Calculated properties

| Crystal | Space group | Theory | Result |
|---|---|---|---|
| Ti6GeN | R-3m | r2SCAN | nearest neighbours (Ti–N) 2.05 Å; nearest neighbours (Ti–Ge) 2.76 Å |
| Ba3Mg2P4 | C2/m, #12 | r2SCAN+rVV10 | nearest neighbours (P–P) 2.26 Å; nearest neighbours (Mg–P) 2.57 Å; nearest neighbours (Ba–P) 3.20 Å |
| MgAg6Al | P4/mmm | r2SCAN | nearest neighbours (Ag–Ag) 2.83 Å; nearest neighbours (Ag–Al) 2.87 Å; nearest neighbours (Mg–Ag) 2.87 Å |
| AlPt9Y2 | Cmmm, #65 | r2SCAN | nearest neighbours (Pt–Al) 2.61 Å; nearest neighbours (Pt–Pt) 2.61 Å; nearest neighbours (Y–Pt) 3.02 Å |
| AgCl6Fr2Sc | Fm-3m, #225 | r2SCAN+rVV10 | nearest neighbours (Sc–Cl) 2.49 Å; nearest neighbours (Ag–Cl) 2.73 Å; nearest neighbours (Fr–Cl) 3.69 Å |
| OsOCl3 | P42/mnm | r2SCAN+rVV10 | nearest neighbours (Os–O) 1.85 Å; nearest neighbours (Os–Cl) 2.25 Å |
| ClF2Ni | R-3m, #166 | r2SCAN+U+rVV10 | nearest neighbours (Ni–F) 2.00 Å; nearest neighbours (Cl–Cl) 2.98 Å |
| Ag4Sr3Y | P4/mmm, #123 | r2SCAN | nearest neighbours (Ag–Ag) 3.09 Å; nearest neighbours (Y–Ag) 3.11 Å; nearest neighbours (Sr–Ag) 3.34 Å |